First-principles data

formula, symmetry, case, method, remark, result
4H-SiC, P63mc, "Cl on C's site, on the hexagonal site of C, net spin 0 μB at charge +3 and 1 μB at charge +2, in a metastable form at charge +3", HSE06, such values missed their lab check, "E(q = +3, Req of q = +2) − E(q = +3, Req of q = +3) 0.61 eV; Huang–Rhys factor S for relaxation in charge state +3 from the geometry of charge state +2 11; ħΩ (charge +3, +3/+2 configuration coordinate) 50 meV; E(q = +2, Req of q = +3) − E(q = +2, Req of q = +2) 0.32 eV; Huang–Rhys factor S for relaxation in charge state +2 from the geometry of charge state +3 5.9; ħΩ (charge +2, +3/+2 configuration coordinate) 45 meV"
ligand exchange [Al(H₂O)₆]³⁺ + Cl⁻ → [AlCl(H₂O)₅]²⁺ + H₂O in water, -, -, r²SCAN-D4/SMD//B3LYP-D4 with no outer waters, the same calculation in ωB97M-V/SMD missed its lab check; the method's mean absolute error on like measurements is 8.8 log units, base-10 logarithm of the binding constant K at 25 °C 7.1
gas-phase dissociation Si(OH)3(OMe) → Si(OH)3 + OCH3, -, -, r²SCAN-D4//ωB97X-D3(BJ), not checked against measurements, energy required to break the bond at T = 0 K 4.94 eV
surface step PO(ads) → O(ads) + P(ads) on C54-phase TiSi₂(111) with Si termination, -, -, RPBE//rev-vdW-DF2, not checked against measurements, reaction energy for separately adsorbed reactants and products -0.93 eV
gas-phase dissociation W(O)Me2⁻ → W(O)Me + CH3⁻, -, -, ωB97M-V//ωB97X-D3(BJ), not checked against measurements, D(0 K) 4.37 eV
rutile O₂Ti, P4₂/mnm, "Fe_Ti center, charge -2, spin 2, about D2h symmetry, nucleus: O with 2 Ti at 1.88 Å and 1 Fe at 2.04 Å, 2.04 Å from the atom with the most spin, mean of 2 alike", HSE06, -, smallest-magnitude principal value of the ¹⁷O hyperfine tensor -9.47 MHz; intermediate-magnitude principal value of the ¹⁷O hyperfine tensor -9.47 MHz; ¹⁷O A-tensor eigenvalue of largest magnitude -12.3 MHz; core contribution to the ¹⁷O Fermi contact term 0.46 MHz
charge-compensated La-doped tetragonal HfO₂ (P42/nmc) with La on 6.25% of cation sites and vacancies on 1.56% of O sites, -, "fully relaxed Hf₃₀La₂O₆₃ supercell, one special quasi-random structure", PBEsol, "not checked against measurements; the tetragonal cell is distorted, and is tetragonal only on average", smallest pseudocubic lattice constant 5.108 Å; length of the middle pseudocubic axis 5.113 Å; largest of the three pseudocubic cell lengths 5.144 Å
cubic SrTiO3, Pm-3m, interstitial C, r2SCAN, the perfect host is probably unstable at 0 K; this charge state isn't settled, Bader charge on C for defect charge state q = +4 2.25 e; Bader charge on C for defect charge state q = -1 -0.23 e; Bader charge on C for defect charge state q = -2 -0.52 e